Simulation summary

wurtzite GaN with Be on 12.5% of the cation sites and compensating vacancies on 4.17% of the N sites (stress-free, one quasi-random Ga42Be6N46 cell, single domain) was studied in hybrid DFT (HSE06) (remark: not checked against measurements), where its stress-form piezoelectric constant (e33) equals 0.72 C/m2, its stress-form piezoelectric constant (e31) equals -0.40 C/m2, its stress-form piezoelectric constant (e15) equals -0.26 C/m2 and its e$_{31}$,eff of a substrate-clamped thin film equals -0.58 C/m2.

Within r2SCAN+rVV10, polar orthorhombic (Pca21) ZrO2 with Y on 6.25% of the cation sites, Ti on 3.12% of the cation sites and compensating vacancies on 1.56% of the O sites (stress-free, one quasi-random Zr29Y2TiO63 cell, single domain, axis 1 the long one and 3 along the polarization as counted from fluorite) (remark: not checked against measurements; functionals disagree widely) is found to have a stress-form piezoelectric constant (e33) of -1.46 C/m2.

polar orthorhombic (Pca21) ZrO2 with Ce on 6.25% of the cation sites ((001) film at +2% biaxial strain, one quasi-random Zr30Ce2O64 cell, single domain, axis 1 the long one and 3 along the polarization as counted from fluorite) was studied in DFT-PBEsol (remark: not checked against measurements), where its stress-form piezoelectric constant (e33) equals -2.26 C/m2, its stress-form piezoelectric constant (e31) equals -2.81 C/m2, its stress-form piezoelectric constant (e32) equals -2.13 C/m2, its stress-form piezoelectric constant (e15) equals -0.51 C/m2 and its stress-form piezoelectric constant (e24) equals 0.61 C/m2.

Within DFT (LDA), wurtzite Al$_{0.67}$Sc$_{0.33}$N doped with 16.7% La on the cation sites ((0001) film at -3% biaxial strain, one quasi-random Al24Sc16La8N48 cell, single domain) (remark: not checked against measurements) is found to have a stress-form piezoelectric constant (e33) of 1.74 C/m2, a stress-form piezoelectric constant (e31) of -0.92 C/m2, a stress-form piezoelectric constant (e15) of -0.92 C/m2 and an e$_{31}$,eff of a substrate-clamped thin film of -1.87 C/m2.

wurtzite Al$_{0.67}$Sc$_{0.33}$N doped with 8.33% B on the cation sites ((0001) film at -1% biaxial strain, one quasi-random Al28Sc16B4N48 cell, single domain) was studied in DFT (r2SCAN) (remark: not checked against measurements), where its stress-form piezoelectric constant (e33) equals 1.78 C/m2, its stress-form piezoelectric constant (e31) equals -0.74 C/m2, its stress-form piezoelectric constant (e15) equals -0.31 C/m2 and its e$_{31}$,eff of a substrate-clamped thin film equals -1.77 C/m2.

Ti-doped polar orthorhombic HfO$_2$ (Pca2₁) with Ti on 6.25% of cation sites ((001) film at 0% biaxial strain, one quasi-random Hf30Ti2O64 cell, single domain, axis 1 the long one and 3 along the polarization as counted from fluorite) was studied in r2SCAN+rVV10 (remark: not checked against measurements), where its stress-form piezoelectric constant (e33) equals -1.57 C/m2, its stress-form piezoelectric constant (e31) equals -2.19 C/m2, its stress-form piezoelectric constant (e32) equals -1.76 C/m2, its stress-form piezoelectric constant (e15) equals -0.38 C/m2 and its stress-form piezoelectric constant (e24) equals 0.65 C/m2.

polar o-Hf$_{0.75}$Zr$_{0.25}$O$_2$ with 6.25% of the cations replaced by La and 1.56% of the O sites left vacant as compensation (stress-free, one quasi-random Hf23Zr7La2O63 cell, single domain, axis 1 the long one and 3 along the polarization as counted from fluorite) was studied in DFT (r2SCAN) (remark: not checked against measurements), where its stress-form piezoelectric constant (e33) equals -1.35 C/m2, its stress-form piezoelectric constant (e31) equals -1.84 C/m2, its stress-form piezoelectric constant (e32) equals -1.60 C/m2, its stress-form piezoelectric constant (e15) equals -0.36 C/m2 and its stress-form piezoelectric constant (e24) equals 0.60 C/m2.

Within hybrid DFT (HSE06), wurtzite Al0.83Sc0.17N with Y on 4.17% of the cation sites (stress-free, one quasi-random Al38Sc8Y2N48 cell, single domain) (remark: not checked against measurements) is found to have a stress-form piezoelectric constant (e33) of 1.99 C/m2, a stress-form piezoelectric constant (e31) of -0.69 C/m2, a stress-form piezoelectric constant (e15) of -0.31 C/m2 and an e$_{31}$,eff of a substrate-clamped thin film of -1.61 C/m2.

Within r2SCAN+rVV10, HfO$_2$ in the polar orthorhombic Pca2_1 structure with Sc replacing 6.25% of the cations and O vacancies on 1.56% (compensating) and 1.56% (uncompensated) of the O sites (stress-free, one quasi-random Hf30Sc2O62 cell, single domain, axis 1 the long one and 3 along the polarization as counted from fluorite) (remark: not checked against measurements) is found to have a stress-form piezoelectric constant (e33) of -1.35 C/m2, a stress-form piezoelectric constant (e31) of -1.29 C/m2, a stress-form piezoelectric constant (e32) of -1.28 C/m2, a stress-form piezoelectric constant (e15) of -0.18 C/m2 and a stress-form piezoelectric constant (e24) of 0.64 C/m2.

Within r2SCAN+rVV10, wurtzite ZnO doped with 41.7% Mg on the cation sites (stress-free, one quasi-random Zn28Mg20O48 cell, single domain) (remark: not checked against measurements) is found to have a stress-form piezoelectric constant (e33) of 1.50 C/m2, a stress-form piezoelectric constant (e31) of -0.66 C/m2, a stress-form piezoelectric constant (e15) of -0.47 C/m2 and an e$_{31}$,eff of a substrate-clamped thin film of -1.52 C/m2.

Within r2SCAN+rVV10, polar orthorhombic (Pca21) HfO2 with Mg on 3.12% of the cation sites and compensating vacancies on 1.56% of the O sites ((111) film at +2% biaxial strain, one quasi-random Hf31MgO63 cell, single domain, axis 1 the long one and 3 along the polarization as counted from fluorite) (remark: not checked against measurements) is found to have a stress-form piezoelectric constant (e33) of -1.25 C/m2, a stress-form piezoelectric constant (e31) of -2.25 C/m2, a stress-form piezoelectric constant (e32) of -1.58 C/m2, a stress-form piezoelectric constant (e15) of -0.38 C/m2 and a stress-form piezoelectric constant (e24) of 0.61 C/m2.

Within hybrid DFT (HSE06), wurtzite GaN co-doped with Zn (12.5% of cation sites) and W (4.17% of cation sites) (stress-free, one quasi-random Ga40Zn6W2N48 cell, single domain) (remark: not checked against measurements) is found to have a stress-form piezoelectric constant (e33) of 0.70 C/m2, a stress-form piezoelectric constant (e31) of -0.37 C/m2, a stress-form piezoelectric constant (e15) of -0.23 C/m2 and an e$_{31}$,eff of a substrate-clamped thin film of -0.57 C/m2.